First-principles data

HSE predicts that P(Se) (6-fold site) in monoclinic Rb₂BaSn₂Se₄ in No. 12 (1 out of 12) (remark: doubtful: it includes the strain energy of another functional's geometry) has an energy of substitution of 2.1 eV.

GGA-PBEsol gives Ba(La) in tetragonal LaRuPdSi₂ in No. 119 (1 out of 9) a density of states N(E) averaged over approximately EF ± 0.4 eV of 0.551 states/eV per atom.

r²SCAN predicts that NbCo in Pmma has a volume of 14 Å³ per atom.

BEEF-vdW predicts that tetragonal Cu₆MnWSe₈ in No. 115 has a highest spin magnetic moment among all atomic sites of 3.169 μ_B.

GGA-PBEsol predicts that neutral Va(Sn) in tetragonal MgPt₆Sn in No. 123 (32 atoms/cell) has a density of states N(E) averaged over approximately EF ± 0.4 eV of 0.714 states/eV per atom.

HISS gives cubic CaRh₃O₄ in No. 223 a density of states N(E) averaged over approximately EF ± 0.4 eV of 0.424 states/eV per atom.

LDA gives a 2D sheet of trigonal Sc₂CF₂ in No. 164 (1-layer slab) a calculated smallest direct gap of 1.356 eV.

HSE predicts that hexagonal Na₃Ba₃AsSb₂ in No. 189 has a calculated widest band gap in the vicinity of the Fermi level of 1.239 eV and a calculated energy of the lowest unoccupied state relative to the highest occupied state of 1.239 eV.

SCAN gives neutral Mg(Ru) in cubic MgNbRuAl in No. 216 (32-atom supercell, referenced to the pure elements) (remark: doubtful: it includes the strain energy of another functional's geometry) a defect formation energy of 4.8 eV.

GGA-PBEsol gives BaTa2O6 in P-31m an enthalpy of formation of -3.1 eV per atom.

PBE0-1/3 gives F(Cl) in hexagonal Zr₂Br₃Cl₃ in No. 189 (1 out of 9) (remark: doubtful) a calculated widest band gap in the vicinity of the Fermi level of 2.387 eV.

MS-PBEl predicts that cubic TiMoMn₄ in No. 216 has a density of states N(E) averaged over approximately EF ± 0.4 eV of 1.304 states/eV per atom.